Simulation summary

compound & symmetry & case & functional & remark & κ_L at 200 K [W m⁻¹ K⁻¹] & κ_L at 400 K [W m⁻¹ K⁻¹] & κ_L at 600 K [W m⁻¹ K⁻¹] \\
\hline
3C-silicon carbide & F-43m, No. 216 & Li(C) defect, q = +3, Li relaxed off-site to a vacancy–interstitial-like geometry, no electron–phonon scattering, defect density 1e20 cm⁻³ & r²SCAN + T-matrix and Boltzmann transport & this method missed its lab check on dopants that give free carriers; the defect's scattering is probably a little low; may not be converged in the phonon mesh & 320 & 169 & 121 \\